the (31-1) monoclinic Ti2Mo2C3 surface (C2/m, #12) (top layer Ti2Mo2C3, then Ti2Mo2C3) was studied in DFT (r2SCAN), where its work function equals 4.0 eV.
the (100) cubic Ti3TaN4 surface (Pm-3m, #221) (top layer TiTaN2, then Ti2N2) was studied in DFT (r2SCAN), where its work function equals 2.8 eV.